Calculated properties

formula & symmetry & case & functional & cell volume per atom [Å3/atom] \\
\hline
Rb$_{3}$NiO$_{2}$ (rubidium nickel oxide) & P4$_{2}$/mnm & - & DFT (PBEsol) & 23.5 \\
Hf2VTe6 & C2/m & - & BEEF-vdW & 31.6 \\
Mo-Pt-Ni compound Mo$_{6}$PtNi$_{2}$ & P$\bar{3}$m1 & - & hybrid DFT (HSE06) & 14.4 \\
CsNa$_{2}$SbSe$_{4}$ & I$\bar{4}$2m & uniaxial strain ∥ [100]: -0.8% & DFT (PBEsol) & 32.8 \\
Pb$_{4}$HgS$_{5}$ (lead mercury sulfide) & R$\bar{3}$m & - & PET-MAD-S 1.6 (machine-learned potential) & 25.6 \\
MgIrLi2 & F-43m & - & PET-MAD-S 1.6 (machine-learned potential) & 14.6 \\
Ru-Ni compound Ru$_{9}$Ni & P$\bar{6}$m2 & (0001) plane strained biaxially by -1.2% & DFT (PBEsol) & 12.9 \\
C$_{14}$H$_{24}$Ge$_{2}$ & C2/m & at a pressure of 1 GPa & PET-MAD-S 1.6+D3(BJ) (machine-learned potential) & 9.1 \\